magnesium substituting for gallium near the interface of amorphous Al2O3 on amorphous InGaZnO4 (site in the amorphous InGaZnO4 film, 0.2 Å off interface 2, CN = 5 (O)) was studied in HISS (remark: one site in one model; a metastable level in HSE06; the same calculation in HSE06 missed its lab check), where its ε(0/-1) − E_VBM, a-InGaZnO4 equals 2.12 eV.
Within TASK, a-SiO2/a-InGaZnO4 interface with a nearby oxygen vacancy (1.5 Å from interface 2 on the amorphous SiO2 side) (remark: one site in one model; a metastable level in HSE06; includes a wider rearrangement of the stack; the carrier is trapped on other atoms nearby; the same calculation in HSE06 missed its lab check) is found to have an ε(+1/0) − E_VBM, a-InGaZnO4 of 1.93 eV.
Within TASK, C on O's site near the interface of amorphous HfO2 on amorphous InGaZnO4 (6.1 Å into the amorphous InGaZnO4 from interface 1) (remark: one site in one model; the glass itself may hold the carrier; includes a wider rearrangement of the stack; an unsure charge correction; the same calculation in HSE06 missed its lab check) is found to have an ε(+6/+4) − E_VBM, a-InGaZnO4 of 2.46 eV.